Formula	Case	Theory	Remark	Result
reaction Ru(EtCp)(dmpd)* → Ru(dmpd)* + (EtCp)* on Ru(0001) precovered with 5.0 O per nm²	1.59 nm² cell, dmpd: 2,4-dimethylpentadienyl	harmonic transition-state theory on RPBE//rev-vdW-DF2	the saddle is mainly another motion than the bond's breaking; may be too fast, as any rise to the separated fragments isn't counted	log10 of the reaction probability per collision from the gas (300 °C, if the layer doesn't block it) -25.8
reaction Rh(cod)(Cp)* → Rh(cyclo[CCHCHCHCH])(cod)* + H* on Rh(111) precovered with 3.8 NH per nm²	1.57 nm² cell, cod: 1,5-cyclooctadiene	harmonic transition-state theory on r2SCAN+rVV10//rev-vdW-DF2	the same calculation in rev-vdW-DF2 missed its lab check on clean surfaces' barriers; any barrier to entering the layer is left out; the slab's lower magnetic state isn't used; may be too fast, as any rise to the separated fragments isn't counted	log10 of the reaction probability per collision from the gas (300 °C, if the layer doesn't block it) 0.0
dissociation of adsorbed CH₃CH₂OH into adsorbed CH₃CH₂O and H on F-precovered Mo(110) (10.7 F atoms per nm²)	1.12 nm² cell	harmonic transition-state theory on rev-vdW-DF2	this method missed its lab check on clean surfaces' barriers; the layer has a lower arrangement that the search missed; the barrier may be too high, as the path starts above the reactants' lowest state; any barrier to entering the layer is left out	log10 of the reaction probability per collision from the gas (300 °C, if the layer doesn't block it) -0.1
reaction Ir(EtCp)(chd)* → Ir(cyclo[C(CHCH3)CHCHCHCH])(chd)* + H* on Ir(111) precovered with 1.2 (EtCp) per nm²	1.61 nm² cell, chd: 1,3-cyclohexadiene	harmonic transition-state theory on r2SCAN+rVV10//rev-vdW-DF2	the same calculation in rev-vdW-DF2 missed its lab check on clean surfaces' barriers; any barrier to entering the layer is left out; may be too fast, as any rise to the separated fragments isn't counted	log10 of the reaction probability per collision from the gas (300 °C, if the layer doesn't block it) -0.1
CuAl₂(001) surface reaction Al(CH₃)₂Cl* → Al(CH₃)₂* + Cl* (θ phase, Al-terminated slab, 10.9 at./nm² of preadsorbed N)	1.46 nm² cell	harmonic transition-state theory on r2SCAN+rVV10//rev-vdW-DF2	the same calculation in rev-vdW-DF2 missed its lab check on clean surfaces' barriers; the surface itself rearranges; may include a further rebuilding of the surface; any barrier to entering the layer is left out	log10 of the reaction probability per collision from the gas (300 °C, if the layer doesn't block it) 0.0
reaction Ni(acac)2* → Ni(CH3C(O)CC(CH3)O)(acac)* + H* on Al/Ni-terminated NiAl(110) precovered with 2.4 CH3 per nm²	1.64 nm² cell, acac: acetylacetonate	harmonic transition-state theory on rev-vdW-DF2	this method missed its lab check on clean surfaces' barriers; any barrier to entering the layer is left out; may be too fast, as any rise to the separated fragments isn't counted	log10 of the reaction probability per collision from the gas (300 °C, if the layer doesn't block it) -6.2
AlH(CH₃)Cl(a) → AlHCl(a) + CH₃(a), IrAl(110), Al/Ir termination	-	harmonic transition-state theory on optB88-vdW//rev-vdW-DF2	the same calculation in rev-vdW-DF2 missed its lab check on barriers	log10 of the reaction probability per collision from the gas (300 °C) 0.0
Cl loss from MoOCl₄* to give MoOCl₃* and Cl* on the Si-terminated (112) facet of tetragonal-phase MoSi₂ already carrying 19.4 Mo adatoms per nm²	1.24 nm² cell	harmonic transition-state theory on optB88-vdW//rev-vdW-DF2	the same calculation in rev-vdW-DF2 missed its lab check on clean surfaces' barriers; the saddle has no imaginary mode on a rigid slab; an earlier saddle may be higher; may be too fast, as any rise to the separated fragments isn't counted	log10 of the reaction probability per collision from the gas (300 °C) 0.0
surface decomposition of CoH(PF₃)₄* to Co(PF₃)₄* + H* on the Si termination of CoSi₂(111)	-	harmonic transition-state theory on RPBE//rev-vdW-DF2	-	log10 of the reaction probability per collision from the gas (300 °C) -17.8
decomposition of adsorbed SiI₃OC(CH₃)(CHC(CH₃)(O)) to adsorbed acetylacetonate and adsorbed SiI₃ on the silicon-terminated (011) surface of PtSi (indexed with b < a < c)	acac: acetylacetonate	harmonic transition-state theory on optB88-vdW//rev-vdW-DF2	the same calculation in rev-vdW-DF2 missed its lab check on barriers; only an estimate, as no saddle converged	log10 of the reaction probability per collision from the gas (300 °C) 0.0